PW91 run on As2 In5 P3 in R3m, #160, under 3 GPa finished: mean atomic volume = 26.8 Å³ per atom
rVV10 run on IrCo3Si4 (iridium cobalt silicide) in R3, #146, -1% [0001] uniaxial strain finished: mean atomic volume = 11.7 Å³ per atom